Computed values

| crystal | symmetry | theory | remark | ΔE$_{f}$ [eV/atom] |
|---|---|---|---|---|
| Y$_{3}$Pd$_{3}$Ag$_{2}$ | P6$_{3}$/mcm, #193 | r2SCAN | - | -0.64 |
| CaMgLa4Se2S4 | Pm | MS-PBEl | - | -1.95 |
| FrCdP | P4/nmm | PBEsol | - | -0.32 |
| InBiTe2 | R3m | LDA | doubtful: it includes the strain energy of another functional's geometry | -0.16 |
| Sc$_{3}$Te | Cmcm, #63 | AM05 | - | -0.65 |
| Ag$_{2}$Cu$_{3}$ | I4/mmm, #139 | vdW-DF-cx | doubtful: it includes the strain energy of another functional's geometry | 0.07 |
| LiGaSi | F-43m | r²SCAN+D3(BJ)-ATM+SOC | doubtful: it includes the strain energy of another functional's geometry | -0.22 |
| Ni$_{5}$Al | P$\bar{6}$2m, #189 | LDA | doubtful: it includes the strain energy of another functional's geometry | -0.29 |
| ScMnPt$_{2}$ | I4/mmm, #139 | r²SCAN+rVV10 | doubtful: it includes the strain energy of another functional's geometry | -1.03 |
| Ag$_{4}$SnSb | P4/mmm, #123 | r2SCAN | - | 0.10 |
| RbAuS$_{2}$ | P4/mbm, #127 | HSE06 | - | -0.60 |
| CrIr2 | P-62m | HSE06 | doubtful: it includes the strain energy of another functional's geometry | 0.24 |
| InAl$_{5}$P$_{2}$Sb$_{4}$ | Cm, #8 | PBEsol | - | -0.18 |
| Pt2SeS | P42 | r2SCAN | - | -0.41 |
| HfZrNi$_{2}$Au | Cmmm, #65 | PET-OMat-S (machine-learned potential) | - | -0.59 |
| trigonal rubidium hexafluorogermanate | - | SevenNet-0 (machine-learned potential) | - | -2.73 |
| monoclinic Cu2HgSnSeS3 | Cm | PBEsol | - | -0.33 |
| InSbO$_{3}$ | R$\bar{3}$, #148 | MS0 | doubtful: it includes the strain energy of another functional's geometry | -1.52 |
| ordered Ta$_{1.5}$Nb$_{1.5}$S$_{4}$ | Pm, #6 | LAK | doubtful: it includes the strain energy of another functional's geometry | -1.16 |
| NaBaAgSnSe$_{4}$ | I$\bar{4}$, #82 | optB88-vdW | doubtful: it includes the strain energy of another functional's geometry | -0.95 |
| BaSrTi$_{2}$Sn$_{4}$O$_{12}$ | I4mm, #107 | MACE-MPA-0 (machine-learned potential) | doubtful: it relaxed to a cell whose proportions differ from the given one's by over 8% | -2.37 |
| LaYMg6 | P4/mmm | HSE06 | - | -0.14 |
| TlCoBiCl$_{6}$ | P312, #149 | PET-OMat-S (machine-learned potential) | - | -1.05 |
| HfTiMo2N2 | Imma | HSE06 | - | -1.14 |
| CaFeC | P4/nmm, #129 | PBEsol | - | -0.20 |
| Nb$_{2}$Ir$_{6}$AlSi$_{3}$ | I4mm, #107 | MACE-MPA-0 (machine-learned potential) | - | -0.64 |
| Hf2PSeS | P1 | rev-vdW-DF2 | - | -1.45 |
| Zn2SnGeAs4 | I-4 | HSE06 | - | -0.26 |
| HfTiNi | Pnma | HSE06 | doubtful: it includes the strain energy of another functional's geometry | -0.32 |
| monoclinic Hg6SSe4Te | Cm, monoclinic | BLYP | - | -0.29 |
| Cu3NiO4 | Fmmm | PBEsol | doubtful | -0.68 |
| Mg$_{3}$Al$_{2}$SiO$_{8}$ | Cm, #8 | PBEsol | - | -2.79 |